r²SCAN+U+rVV10 run on CsYVCl6 (space group P312) finished: band centre from the valence band top (filled shells, Cl 3p) = -3.46 eV
r²SCAN+rVV10 run on Br1 H1 Te1 Th1 (space group No. 160) finished: band centre from the valence band top (filled shells, Te 5s) = -9.58 eV, electrons per atom (filled shells, Te 5p) = 4.3, band centre from the valence band top (filled shells, Te 5p) = -1.05 eV, electrons per atom (filled shells, Br 4p) = 5.2, band centre from the valence band top (filled shells, Br 4p) = -3.69 eV
r²SCAN+rVV10 run on Bi1 Ge1 K1 S3 (space group No. 11) finished: band centre from the valence band top (filled shells, Ge 4s) = -7.32 eV, electrons per atom (filled shells, Ge 4p) = 2.2, electrons per atom (filled shells, S 3p) = 4.7, band centre from the valence band top (filled shells, S 3p) = -2.66 eV
r²SCAN+U run on Li2AgPuBr8 (lithium silver plutonium bromide) (space group No. 2) finished: band centre from the valence band top (filled shells, Br 4p) = -2.03 eV
r²SCAN+rVV10 run on Ba2 Hf1 S2 Te2 (space group No. 139) finished: band centre from the valence band top (filled shells, Te 5p) = -1.38 eV, electrons per atom (filled shells, S 3p) = 4.9, band centre from the valence band top (filled shells, S 3p) = -3.15 eV
r²SCAN+rVV10 run on Ba2SnP2 (barium tin phosphide) (space group No. 14) finished: band centre from the valence band top (filled shells, P 3p) = -1.69 eV
r²SCAN+rVV10 run on Sn2TeSe (space group Pmc21) finished: band centre from the valence band top (filled shells, Te 5p) = -2.72 eV, electrons per atom (filled shells, Se 4p) = 4.5, band centre from the valence band top (filled shells, Se 4p) = -2.97 eV
r²SCAN+rVV10 run on CsTlHg2Se4 (cesium thallium mercury selenide) (space group No. 23) finished: band centre from the valence band top (filled shells, Hg 5d) = -6.36 eV, electrons per atom (filled shells, Se 4p) = 4.7, band centre from the valence band top (filled shells, Se 4p) = -1.36 eV